Q: What does r²SCAN give for Ge (space group Fd-3m) (in tension along [221], other stresses relaxed)?
A: The shortest Ge–Ge bond length at peak stress among bonds present in the unstrained crystal is 2.47 Å and the length of the longest original Ge–Ge bond at the stress maximum is 2.80 Å.